Calculated properties

HISS predicts that C on O's site near the interface of amorphous SiO2 on β-Ga2O3(-201) (3.2 Å into the β-Ga2O3 from interface 1) (remark: one site in one model; a metastable level in HSE06; includes a wider rearrangement of the stack; an unsure charge correction; its depth differs with its charge; the same calculation in HSE06 missed its lab check) has a charge transition level (CTL) +6/+5 with the β-Ga2O3 VBM set to zero of 4.30 eV.
HSE predicts that a V_O–H complex near the a-Al2O3/β-Ga2O3(-201) interface (3.3 Å into the β-Ga2O3 from interface 1) (remark: one site in one model; a metastable level; the passivant doesn't stay bonded at the defect; this method missed its lab check) has a charge transition level (CTL) +3/+2 with the β-Ga2O3 VBM set to zero of 3.09 eV and a charge transition level (CTL) +2/+1 with the β-Ga2O3 VBM set to zero of 1.30 eV.